DFT results

With HSE06, we obtain for the (0 1 0) face of AlGa2B2P5 (Cm, monoclinic) (5.3-Å-thick slab) a calculated Eg^dir of 0.776 eV. Calculations on an atomically thin sheet of Ga2In6TeSe7 (Cm, monoclinic) (layer number N = 1) with HSE12 (remark: doubtful) yield an E_vac − E_CBM of 3.8 eV. Calculations on Sr2Au (Pnnm) with PBEsol yield a density of states N(E) averaged over approximately EF ± 0.4 eV of 0.638 states/eV per atom. Calculations on a neutral niobium vacancy defect (VNb) in Cr2NbHf2C5 (R3m, rhombohedral) (40 atoms/cell) with PBEsol+DMFT yield a largest lasting magnetic moment of any d shell in the paramagnetic regime of 0.902 Bohr magnetons and a max. instantaneous d moment of 2.061 Bohr magnetons. With PBEsol, we obtain for a manganese atom occupying a cobalt lattice site (MnCo) (9-fold site) in ZnCo2Y6 (Immm, orthorhombic) (site fraction 1/8) a density of states N(E) averaged over approximately EF ± 0.4 eV of 1.034 states/eV per atom, a spin polarization ratio near the Fermi energy of -6.22 %, a total spin magnetic moment of the cell of 2.642 Bohr magnetons and a largest single-site spin moment (m_max) of 1.960 Bohr magnetons. Calculations on Pb3SrO4 (Pm-3m, cubic) with B1WC (remark: doubtful: it includes the strain energy of another functional's geometry) yield a mixing enthalpy with respect to Fm-3m SrO and Fm-3m PbO of -35.68 meV atom⁻¹. Calculations on YB6 (Pm-3m, cubic) with r2SCAN+D3(BJ)-ATM+SOC yield a density of states N(E) averaged over approximately EF ± 0.4 eV of 0.118 states/eV per atom. Calculations on a neutral Pd-on-Ti antisite (site 1 of 2) in Ti2PdSi2 (C2/m) (30-atom cell) with r2SCAN yield an avg. 1NN radial relaxation around the defect (+ outward, − inward) of -0.013 Å and a max. displacement of host atoms of 0.074 Å. Calculations on Nb2AgCuCs4S8 (F222, orthorhombic) with r2SCAN yield a calculated energy band gap of 2.2 eV. Calculations on the (0 0 1) face of Al12Si (Im-3, cubic) (3.8-Å-thick slab) with r2SCAN (remark: doubtful) yield a density of states N(E) averaged over approximately EF ± 0.2 eV of 0.620 states/eV per atom. Calculations on the (100) surface of Au4InSi (P-1) (13.4 Å film) with MACE-MPA-0 (machine-learned potential) (remark: doubtful: the cells may differ in a second way, such as a distortion that only some of them made, so their differences needn't come from the stated change) yield a surface energy γ of 0.5 J/m2. With PET-OMat-S (machine-learned potential), we obtain for IrZr3 (Pm-3n, cubic) a maximum zone-centre phonon frequency ω_max of the modelled cell of 249.9 1/cm. Calculations on the (1 1 0) face of Ni3Ti5 (P4/mmm, tetragonal) (6.3-Å-thick slab) with r2SCAN+rVV10 yield a density of states N(E) averaged over approximately EF ± 0.2 eV of 1.351 states/eV per atom. Calculations on Cd substituting for In in Y3InO (Pm-3m) (1 in 8) with SevenNet-0 (machine-learned potential) yield a substitutional energy of 0.8 eV. Calculations on neutral tellurium on the cadmium site (TeCd) (site 2 of 4) in Zn3Cd4S5Te2 (R3m, rhombohedral) (vs. pure elements, 42 atoms/cell) with PET-OMAD-S (machine-learned potential) yield a formation energy of 2.9 eV. With r2SCAN+D3(BJ), we obtain for the (0 0 1) face of SnGa2Ca (Pnma, orthorhombic) (11.3-Å-thick slab) a surface energy γ of 0.7 J/m2.